Crystal	Case	Theory	Remark	Upper-limit estimate of log10(k∞ / s⁻¹) at T = 200 °C	Upper-limit estimate of log10(k∞ / s⁻¹) at T = 300 °C	Upper-limit estimate of log10(k∞ / s⁻¹) at T = 400 °C
the gas-phase reaction V(SiH3)Cl3 → VCl3 + SiH3	-	a collision-limit estimate on ωB97M(2)//PBE0-D3(BJ)	not checked against measurements	0.4	3.4	5.5
gas-phase reaction PMe2(OiPr) → PMe2 + OiPr	-	a collision-limit estimate on PBE0-D3(BJ)	not checked against measurements	-17.8	-11.3	-6.7
gas-phase reaction Ta(NEt)Me3 → Ta(NEt)Me2 + Me	-	a collision-limit estimate on CCSD(T)//PBE0-D3(BJ)	not checked against measurements	-19.2	-12.7	-8.2
gas-phase reaction SeH(NHMe) → SeH + NHMe	-	a collision-limit estimate on r2SCAN-D4//PBE0-D3(BJ)	not checked against measurements	-4.4	-0.5	2.2
the gas-phase reaction BiH2(NiPr2) → BiH2 + NiPr2	-	a collision-limit estimate on CCSD(T)//PBE0-D3(BJ)	not checked against measurements	1.3	4.3	6.4
gas-phase reaction ZrCl3(OPh) → ZrCl3 + OPh	-	a collision-limit estimate on ωB97M(2)//PBE0-D3(BJ)	not checked against measurements	-27.6	-19.6	-13.9
gas-phase reaction Sb(OMe)3 → Sb(OMe)2 + OMe	-	a collision-limit estimate on CCSD(T)//PBE0-D3(BJ)	not checked against measurements	-16.8	-10.6	-6.2
gas-phase reaction Ge(NMe2)(OH)3 → Ge(OH)3 + NMe2	-	a collision-limit estimate on r2SCAN-D4//PBE0-D3(BJ)	not checked against measurements	-11.3	-5.9	-2.1
gas-phase reaction Si(vinyl)(OMe)3 → Si(OMe)3 + vinyl	-	a collision-limit estimate on ωB97M(2)//PBE0-D3(BJ)	not checked against measurements	-29.4	-20.9	-14.9
gas-phase reaction Ni(CO)3(PEt3) → Ni(CO)2(PEt3) + CO	-	a collision-limit estimate on CCSD(T)//PBE0-D3(BJ)	not checked against measurements; the program warned about an electronic state	3.9	6.5	8.4
gas-phase reaction TiCl3(NMe2) → TiCl2(NMe2) + Cl	-	a collision-limit estimate on r2SCAN-D4//PBE0-D3(BJ)	not checked against measurements	-30.1	-22.0	-16.2
gas-phase reaction LaCp2(OiPr) → LaCp2 + OiPr	-	a collision-limit estimate on PBE0-D3(BJ)	not checked against measurements	-32.5	-23.7	-17.5
gas-phase reaction MnF3 → MnF2 + F	-	a collision-limit estimate on ωB97M(2)//PBE0-D3(BJ)	not checked against measurements	-18.9	-12.8	-8.6
gas-phase reaction NbI3 → NbI2 + I	-	a collision-limit estimate on ωB97M-V//PBE0-D3(BJ)	not checked against measurements	-13.7	-8.5	-4.8
gas-phase reaction LaCl2(SMe) → LaCl2 + SMe	-	a collision-limit estimate on ωB97M-V//PBE0-D3(BJ)	not checked against measurements	-23.2	-16.0	-10.9
gas-phase reaction SiF3(acac) → SiF2(acac) + F	acac: acetylacetonato	a collision-limit estimate on ωB97M-V//PBE0-D3(BJ)	not checked against measurements	-37.3	-27.8	-21.1
gas-phase reaction NbF5(OH2) → NbF5 + H2O	-	a collision-limit estimate on CCSD(T)//PBE0-D3(BJ)	not checked against measurements	7.7	9.1	10.2
gas-phase reaction Hf(MeCp)Me3 → Hf(MeCp)Me2 + Me	-	a collision-limit estimate on ωB97M-V//PBE0-D3(BJ)	not checked against measurements	-18.1	-11.7	-7.3
gas-phase reaction BH3(SMe2) → BH3 + Me2S	-	a collision-limit estimate on ωB97M-V//PBE0-D3(BJ)	not checked against measurements	5.6	7.7	9.1
the gas-phase reaction Y(iBu)3 → Y(iBu)2 + iBu	-	a collision-limit estimate on r2SCAN-D4//PBE0-D3(BJ)	not checked against measurements	-8.7	-3.5	0.1
gas-phase reaction Nb(NtBu)(NMe2)3 → Nb(NtBu)(NMe2)2 + NMe2	-	a collision-limit estimate on r2SCAN-D4//PBE0-D3(BJ)	not checked against measurements	-15.3	-9.0	-4.6
gas-phase reaction SiMe3(NEt2) → SiMe3 + NEt2	-	a collision-limit estimate on ωB97M-V//PBE0-D3(BJ)	not checked against measurements	-24.3	-16.7	-11.3
gas-phase reaction B(OiPr)3 → B(OiPr)2 + OiPr	-	a collision-limit estimate on r2SCAN-D4//PBE0-D3(BJ)	not checked against measurements	-37.7	-27.4	-20.1
gas-phase reaction GeHF3 → GeHF2 + F	-	a collision-limit estimate on PBE0-D3(BJ)	not checked against measurements	-39.1	-29.2	-22.2